ωB97M-V//ωB97X-D3(BJ) run on bond cleavage in isolated GaCl2(NiPr2)⁻ giving GaCl2 + NiPr2⁻ (remark: not checked against measurements) finished: E_diss at 0 K = 3.55 eV